{"compound": "Hf3TaO", "space_group": "Pm-3m", "system": "+4.5% uniaxial strain along [110]", "method": "HSE06 hybrid DFT", "lowest zone-center optical phonon frequency (negative if imaginary) [cm-1]": 90.06}
{"compound": "rhombohedral LiNO3 (lithium nitrate)", "space_group": "#167", "method": "PBEsol+U", "lowest zone-center optical phonon frequency (negative if imaginary) [cm-1]": 128.8}
{"compound": "rhombohedral Cd3Zn2S4Te", "space_group": "#160", "method": "DFT (PBEsol)", "lowest zone-center optical phonon frequency (negative if imaginary) [cm-1]": 28.02, "average lattice thermal conductivity at 300 K [W/(m K)]": 6.998, "κ_L perpendicular to c at 300 K [W/(m K)]": 8.039, "Tr(κ_L)/3 at 300 K with zero isotopic mass variance [W/(m K)]": 7.213}
{"compound": "ZnO (zinc monoxide)", "method": "DFT-LDA", "lowest zone-center optical phonon frequency (negative if imaginary) [cm-1]": 87.49}
{"compound": "hexagonal Zr2S", "space_group": "#194", "system": "+0.75% strain applied along the [0001] axis", "method": "r2SCAN meta-GGA", "lowest zone-center optical phonon frequency (negative if imaginary) [cm-1]": 84.36}
{"compound": "cubic calcium zirconium trioxide", "method": "DFT-LDA", "lowest zone-center optical phonon frequency (negative if imaginary) [cm-1]": -192.0}
{"compound": "Re3SnGe2", "space_group": "P6/mmm", "method": "SevenNet-l3i5 (machine-learned potential)", "lowest zone-center optical phonon frequency (negative if imaginary) [cm-1]": -78.65}
{"compound": "tetragonal ordered ZnS0.75Se0.25", "space_group": "#115", "system": "at 4 GPa", "method": "HSE06 hybrid DFT", "lowest zone-center optical phonon frequency (negative if imaginary) [cm-1]": 65.38}
{"compound": "ReO3-type tungstia", "system": "sheared by +2.25% between the [001] and [110] axes", "method": "DFT (PBEsol)", "lowest zone-center optical phonon frequency (negative if imaginary) [cm-1]": -257.0}
{"compound": "NiAs-type MgTe", "space_group": "P63/mmc", "system": "+3% shear strain between [1-100] and [11-20]", "method": "r2SCAN meta-GGA", "lowest zone-center optical phonon frequency (negative if imaginary) [cm-1]": 91.98, "average electronic part of the relative permittivity": 7.590, "direction-averaged n(0)": 2.755}
{"compound": "rhombohedral BePbSSe", "space_group": "#160", "method": "PET-OMAD-S (machine-learned potential)", "lowest zone-center optical phonon frequency (negative if imaginary) [cm-1]": 19.92}
{"compound": "MgZn3Se4", "space_group": "R3m", "method": "AM05", "lowest zone-center optical phonon frequency (negative if imaginary) [cm-1]": 36.12}
{"compound": "monoclinic ordered Sn0.25Si0.375Ge0.375", "space_group": "#6", "system": "+2% strain applied along the [001] axis", "method": "r2SCAN meta-GGA", "lowest zone-center optical phonon frequency (negative if imaginary) [cm-1]": 49.82}
{"compound": "L12 FePt3", "system": "+1.5% strain applied along the [110] axis", "method": "MACE-MPA-0 (machine-learned potential)", "remark": "not the ground state", "lowest zone-center optical phonon frequency (negative if imaginary) [cm-1]": 110.4}
{"compound": "orthorhombic Li3RhO4", "space_group": "#65", "method": "DFT (PBEsol)", "remark": "not the ground state", "lowest zone-center optical phonon frequency (negative if imaginary) [cm-1]": 130.0}
{"compound": "LiTiRhPb", "space_group": "F-43m", "system": "on the lattice of LiZrRhPb", "method": "DFT (PBEsol)", "lowest zone-center optical phonon frequency (negative if imaginary) [cm-1]": 139.7, "extraordinary minus ordinary refractive index": 0.000}
{"compound": "SnWMoS6", "space_group": "Cm", "system": "-1% uniaxial strain along [010]", "method": "MACE-MPA-0+D3(BJ) (machine-learned potential)", "lowest zone-center optical phonon frequency (negative if imaginary) [cm-1]": 43.15}
{"compound": "orthorhombic LiGaSTe", "space_group": "#24", "method": "PET-OMAD-S (machine-learned potential)", "lowest zone-center optical phonon frequency (negative if imaginary) [cm-1]": 67.88}
{"compound": "Ga5N2As2Sb", "space_group": "R3m", "method": "DFT (PBEsol)", "lowest zone-center optical phonon frequency (negative if imaginary) [cm-1]": 34.55}
{"compound": "orthorhombic SO2 (sulfurous anhydride)", "space_group": "#19", "system": "at 4 GPa", "method": "vdW-DF-C09", "lowest zone-center optical phonon frequency (negative if imaginary) [cm-1]": 91.08}
{"compound": "tetragonal Bi2O2Te (bismuth oxytelluride)", "space_group": "#139", "system": "+2% strain applied along the [001] axis", "method": "DFT (PBEsol)", "lowest zone-center optical phonon frequency (negative if imaginary) [cm-1]": 50.91}
{"compound": "orthorhombic Ti2Zn2Sn", "space_group": "#65", "method": "HSE03", "lowest zone-center optical phonon frequency (negative if imaginary) [cm-1]": 86.37}
{"compound": "monoclinic ScBrI2", "space_group": "#11", "method": "PET-OMat-S (machine-learned potential)", "remark": "doubtful: it relaxed to a cell whose proportions differ from the given one's by over 8%", "lowest zone-center optical phonon frequency (negative if imaginary) [cm-1]": 11.37}
{"compound": "γ-TaNO", "system": "(001) biaxial strain, ε = -1.6%", "method": "r2SCAN meta-GGA", "lowest zone-center optical phonon frequency (negative if imaginary) [cm-1]": 82.52, "average electronic part of the relative permittivity": 6.664, "direction-averaged n(0)": 2.582}
{"compound": "niggliite (PtSn)", "system": "(11-20) biaxial strain, ε = +0.8%", "method": "PET-OMAD-S (machine-learned potential)", "lowest zone-center optical phonon frequency (negative if imaginary) [cm-1]": 78.22}
{"compound": "Na2HgSnCl6", "space_group": "R3", "method": "r2SCAN meta-GGA", "lowest zone-center optical phonon frequency (negative if imaginary) [cm-1]": 48.85}
{"compound": "CsK2I3", "space_group": "P-3m1", "method": "r2SCAN meta-GGA", "lowest zone-center optical phonon frequency (negative if imaginary) [cm-1]": 38.41, "average electronic part of the relative permittivity": 2.709, "direction-averaged n(0)": 1.646, "extraordinary minus ordinary refractive index": 0.008}
{"compound": "Al6P3As2Sb", "space_group": "Pmm2", "method": "r2SCAN meta-GGA", "lowest zone-center optical phonon frequency (negative if imaginary) [cm-1]": 61.37, "average lattice thermal conductivity at 300 K [W/(m K)]": 35.10, "Tr(κ_L)/3 at 300 K with zero isotopic mass variance [W/(m K)]": 35.43}
{"compound": "trigonal PbSn2Se2Te", "space_group": "#156", "method": "PET-OMAD-S (machine-learned potential)", "lowest zone-center optical phonon frequency (negative if imaginary) [cm-1]": 32.30}
{"compound": "rhombohedral Ca2Rh3Cd", "space_group": "#166", "method": "r2SCAN meta-GGA", "lowest zone-center optical phonon frequency (negative if imaginary) [cm-1]": 64.43}
{"compound": "monoclinic AlGaSb2O8", "space_group": "#3", "system": "+1% biaxial (001) strain at constant perpendicular cell length", "method": "DFT (PBEsol)", "lowest zone-center optical phonon frequency (negative if imaginary) [cm-1]": 164.7, "average electronic part of the relative permittivity": 4.540, "direction-averaged n(0)": 2.131}
{"compound": "tetragonal ZrTi2CuCd2", "space_group": "#139", "system": "same cell size and shape as ZrTi2CuIn2", "method": "DFT (PBEsol)", "lowest zone-center optical phonon frequency (negative if imaginary) [cm-1]": 60.83}